ωB97M-V//ωB97X-D3(BJ) gives the gas-phase insertion reaction of SiCl₂ with PtCl₂(CO)₂ giving Pt(SiCl₃)Cl(CO)₂ (remark: this method missed its lab check on transition metals' reaction enthalpies) a reaction enthalpy at 298 K of -263.8 kJ/mol, a Gibbs energy of reaction at 100 °C and 1 bar of -199.2 kJ/mol, a Gibbs energy of reaction at 200 °C and 1 bar of -180.8 kJ/mol, a Gibbs energy of reaction at 300 °C and 1 bar of -162.5 kJ/mol and a Gibbs energy of reaction at 400 °C and 1 bar of -144.3 kJ/mol.
r2SCAN-D4//ωB97X-D3(BJ) predicts that the gas-phase reaction Hf(N(CH3)2)3Cp + SiH(NH2)3 → HfH(N(CH3)2)2Cp + Si(NH2)3(N(CH3)2) (second reactant: a molecular model of a hydride on nitride; surface modeled: silicon nitride) (remark: not checked against measurements) has a reaction enthalpy at 298 K of 18.5 kJ/mol.
r2SCAN-D4//ωB97X-D3(BJ) gives the gas-phase silylation Ir(EtCp)(cod) + SiH4 → Ir(SiH3)(cod) + EtCpH (EtCpH: 1-ethylcyclopentadiene, cod: 1,5-cyclooctadiene) (remark: not checked against measurements) a reaction enthalpy at 298 K of 188.1 kJ/mol.
ωB97M-V//PBE0-D3(BJ) gives the gas-phase reaction TeMe2 + H2O → TeMe(OH) + CH4 (remark: not checked against measurements) a reaction enthalpy at 298 K of 12.8 kJ/mol, a Gibbs energy of reaction at 298 K and 1 bar of 13 kJ/mol, a Gibbs energy of reaction at 500 K and 1 bar of 13 kJ/mol and a Gibbs energy of reaction at 700 K and 1 bar of 14 kJ/mol.
CCSD(T)//PBE0-D3(BJ) predicts that the gas-phase reaction Zr(NHiPr)(NMe2)3 → ZrH(NMe2)3 + HN=CMe2 (remark: not checked against measurements) has a reaction enthalpy at 298 K of 173.2 kJ/mol.
PBE0-D3(BJ)//ωB97X-D3(BJ) gives the gas-phase silylation MoOCl4 + SiH4 → MoO(SiH3)Cl3 + HCl (remark: not checked against measurements) a reaction enthalpy at 298 K of 23.1 kJ/mol.
PW6B95-D3(BJ)//ωB97X-D3(BJ) gives the gas-phase silylation PtCl2(CO)2 + Si2H6 → Pt(SiH3)Cl(CO)2 + SiH3Cl (remark: not checked against measurements) a reaction enthalpy at 298 K of -109.1 kJ/mol.
ωB97M-V//PBE0-D3(BJ) gives the gas-phase reaction Al(CH3CH(CH2)CH3)2Br → Al(CH3CH(CH2)CH3)2 + Br (remark: not checked against measurements) a reaction enthalpy at 298 K of 448.3 kJ/mol.
r2SCAN-D4//PBE0-D3(BJ) predicts that the gas-phase reaction V(NEt2)4 + H2O → V(NEt2)3(OH) + HNEt2 (remark: not checked against measurements) has a reaction enthalpy at 298 K of -38.5 kJ/mol.
ωB97M-V//PBE0-D3(BJ) gives the gas-phase reaction Al(CH3CH(CH3)O)I2 → Al(CH3CHO)I2 + CH3 (remark: not checked against measurements) a reaction enthalpy at 298 K of 366.4 kJ/mol.
PBE0-D3(BJ) predicts that the gas-phase reaction AlH2Cl → AlCl + H2 (remark: not checked against measurements) has a reaction enthalpy at 298 K of 71.0 kJ/mol and a reaction entropy at 298 K and 1 bar of 105 J/(mol K).
optB88-vdW//PBE0-D3(BJ) gives the gas-phase reaction Al(C2H5)2(dmap) → AlH(C2H5)(dmap) + C2H4 (dmap: 1-dimethylamino-2-propoxide) (remark: the same calculation in ωB97M-V missed its lab check) a reaction enthalpy at 298 K of 109.1 kJ/mol.